formula	space group	system	method	remark	result
La2NiVO6	R-3	at p = 3 GPa	PBEsol	-	cell volume per atom 11.3 Å^3/atom
TiFeNiAl	F-43m	-	PBEsol+SOC	doubtful	magnetic moment 0.06 μ_B/atom
C10H8P3O6V	C2	-	r²SCAN+D3(BJ)-ATM	doubtful	m_e* 3.61 m0
Cs2PbF6	Fm-3m	in the unit cell of Cs2SnF6	PBEsol	-	ε_s 7.3